Calculated properties

* aqueous [V(C2O4)(H2O)4]⁺, octahedral, triplet, ligand bound by 2 carboxyl O; ligand, in any protonation state: oxalate: ωB97M-V/SMD//B3LYP-D4 with no outer waters HOMO energy -10.017 eV, LUMO energy (may be a diffuse state) -0.688 eV, continuum solvation energy -528.2 kJ/mol, dipole moment (about the center of mass) 25.71 D
* H3PO4-mediated Ge–Si bond hydrolysis in GeH3–SiH3 (SiGe cluster model) in water, explicit solvation by 3 extra waters, 1 molar etchant, direct channel, not via an adduct: r²SCAN-D4/SMD//B3LYP-D4 (remark: this method missed its lab check; ωB97M-V's barriers for Ge and SiGe are far above those from measured etch rates) Gibbs energy barrier at 25 °C (largest rise from the reactants or any minimum reached first) 179.5 kJ/mol, log10 of the Eyring rate per bond in s⁻¹ (25 °C, 1 mol/L of etchant) -18.7